DFT results

| crystal | space group | case | functional | result |
|---|---|---|---|---|
| LaCdAsO | P4/nmm | temperature: 300, bands: hse06, carriers: holes, doping: 19 | perturbation theory (r2SCAN) | electronic permittivity, as AMSET was given it 9.1 |
| Al2MoO6 | P42/mnm | - | perturbation theory (r2SCAN+U) | electronic permittivity, as AMSET was given it 5.1 |
| CuBSeS | Cc | - | r2SCAN meta-GGA | density 4.99 g/cm³; energy above competing phases 35 meV/atom; cohesive energy 4.20 eV/atom |
| Ti2SnO6 | P-31m | - | r2SCAN meta-GGA | computed least direct gap 2.85 eV |